Calculated properties

With DFT-PBE, we obtain for a neutral Li interstitial in rutile SnO2 [P42/mnm] (24-atom cell, O-rich) an E_f of -1.12 eV.
With DFT-PBEsol, we obtain for a neutral Cd-site vacancy in inverse spinel CdIn2O4 [Imma, orthorhombic] (28-site supercell, all Δμ = 0 relative to the elemental phases) an E_f of 5.05 eV.
With DFT-PBE, we obtain for a neutral Sn-on-Si antisite in SnGe4Si [P3m1] (54-atom cell, from the pure elements) an E_f of -0.09 eV.
With MACE-MPA-0 (machine-learned potential), we obtain for a neutral Cu-site vacancy in YCu2 [Imma, orthorhombic] (yttrium-rich, 24 atoms/cell) an E_f of 0.62 eV.
With DFT-PBEsol, we obtain for a neutral N vacancy (next to 1 Al and 3 Ga) in GaAlN2 [P3m1] (under +0.5% of biaxial strain in the (0001) plane, 36-atom cell, from the pure elements) an E_f of 4.37 eV.
With DFT-PBE, we obtain for a neutral S vacancy in BaPbSO6 [F-43m] (36-atom cell, from the pure elements) (remark: doubtful) an E_f of 5.60 eV.
With PET-OMAD-S (machine-learned potential), we obtain for a neutral Mg-site vacancy (7-fold site) in α-Mg3Sb2 ((0001) biaxial strain ε = -1.5%, 45-atom cell, Mg-rich limit) an E_f of 1.53 eV.
With revPBE+D3, we obtain for a neutral Sb vacancy (site 1 of 3) in BiSb3Se3Te3 [Cm] (30-atom cell, from the pure elements) an E_f of 2.24 eV.
With DFT-PBE, we obtain for a neutral Ga-on-Te antisite in CaGa2GeTe [P63mc, hexagonal] (30-site supercell, all Δμ = 0 relative to the elemental phases) an E_f of 1.58 eV.
With PET-OMAD-S (machine-learned potential), we obtain for a neutral Se vacancy (site 2 of 4) in TiPtSe4 [P-3m1] (36-atom cell, from the pure elements) (remark: doubtful: it includes the strain energy of another functional's geometry) an E_f of 1.79 eV.
Calculations on a neutral W-site vacancy in WP2 [C2/m, monoclinic] (phosphorus-rich, 36 atoms/cell) with DFT-r2SCAN yield an E_f of 1.55 eV.
Calculations on a neutral As-on-P antisite in Al2AsP [P-4m2] (32-atom cell, from the pure elements) with DFT-PBE yield an E_f of 0.27 eV.
Calculations on a neutral Ga vacancy in In3GaSe4 [P3m1] (32-atom cell, from the pure elements) with DFT (LDA) (remark: doubtful: it includes the strain energy of another functional's geometry) yield an E_f of 2.32 eV.
Calculations on a neutral interstitial H atom in rutile-type VF2 (fluorine-rich, 24 atoms/cell) with DFT-PBE yield an E_f of 1.11 eV.
Calculations on a neutral In-site vacancy (site 1 of 3) in In3AlO6 [R3, rhombohedral] (40-site supercell, all Δμ = 0 relative to the elemental phases) with PET-OMat-S (machine-learned potential) yield an E_f of 7.79 eV.
With PBE+D3(BJ), we obtain for a neutral Se-on-Ag antisite in AgSe [F-43m, cubic] (selenium-rich, 32 atoms/cell) an E_f of 0.11 eV.
With DFT-PBEsol, we obtain for a neutral N-site vacancy (next to 6 Zr) in Zr2TiN3 [P-3m1, trigonal] (24-site supercell, all Δμ = 0 relative to the elemental phases) an E_f of 3.59 eV.
With DFT-PBEsol, we obtain for a neutral Nb-on-Ta antisite in K2TaNbO6 [P4/mmm] (40-atom cell, from the pure elements) an E_f of 0.61 eV.
Calculations on a neutral O vacancy in RuO2 [Pa-3] (24-atom cell, O-rich) with MACE-MPA-0 (machine-learned potential) yield an E_f of 3.05 eV.
Calculations on a neutral O-site vacancy (next to 1 Ge) in HfZrTiGeO8 [I-4, tetragonal] (24-site supercell, all Δμ = 0 relative to the elemental phases) with DFT-PBEsol yield an E_f of 3.98 eV.
With r²SCAN+SOC, we obtain for a neutral Zr-site vacancy (site 2 of 2) in Zr3Ta2C5 [C2/m, monoclinic] (30-site supercell, all Δμ = 0 relative to the elemental phases) (remark: doubtful: it includes the strain energy of another functional's geometry) an E_f of 6.39 eV.
With PET-OMAD-S (machine-learned potential), we obtain for a neutral Al-on-Ga antisite (site 4 of 4) in Ga2Al2P3As [Pm, monoclinic] (32-site supercell, all Δμ = 0 relative to the elemental phases) an E_f of -0.26 eV.
With rev-vdW-DF2, we obtain for a neutral Te interstitial in GeBi2Sb2Te7 [P-3m1] (36-atom cell, from the pure elements) (remark: doubtful) an E_f of 1.85 eV.
With PET-OMat-S (machine-learned potential), we obtain for a neutral P-on-In antisite in CuPt-type InGaP2 (28-site supercell, all Δμ = 0 relative to the elemental phases) an E_f of 1.65 eV.
With vdW-DF-C09, we obtain for a neutral interstitial H atom in rhombohedral Sb (32-site supercell, all Δμ = 0 relative to the elemental phases) (remark: doubtful: it includes the strain energy of another functional's geometry) an E_f of 0.99 eV.
Calculations on a neutral Sn-site vacancy in SnSiGe2 [R3m, rhombohedral] (28-site supercell, all Δμ = 0 relative to the elemental phases) with DFT (LDA) (remark: doubtful: it includes the strain energy of another functional's geometry) yield an E_f of 2.54 eV.
With MACE-MPA-0 (machine-learned potential), we obtain for a neutral O-site vacancy in GaAlO3 [R3c, rhombohedral] (40-site supercell, all Δμ = 0 relative to the elemental phases) an E_f of 5.95 eV.
Calculations on a neutral Al-on-Mo antisite in A15 Mo3Al (molybdenum-rich, 32 atoms/cell) with DFT (LDA) (remark: doubtful: it includes the strain energy of another functional's geometry) yield an E_f of 1.97 eV.
With PET-OMAD-S (machine-learned potential), we obtain for a neutral Bi vacancy in La2BiO2 [I4/mmm] (25-atom cell, from the pure elements) an E_f of 1.02 eV.
Calculations on a neutral Si-on-Sn antisite (next to 4 Sn) in SiSn [P3m1, trigonal] (silicon-rich, 24 atoms/cell) with DFT (LDA) yield an E_f of 0.30 eV.
Calculations on a neutral native Si interstitial in GeSi5 [P-1, triclinic] (silicon-rich, 24 atoms/cell) with PBE+rVV10L (remark: doubtful: it includes the strain energy of another functional's geometry) yield an E_f of 3.11 eV.
Calculations on a neutral interstitial H atom in ZrWAl6 [C2/m, monoclinic] (biaxial ε∥ = +1% on (001) ≡ {101}_tet, 24 atoms/cell, μi from the pure elements) with DFT-PBE (remark: doubtful: it includes the strain energy of another functional's geometry) yield an E_f of 0.53 eV.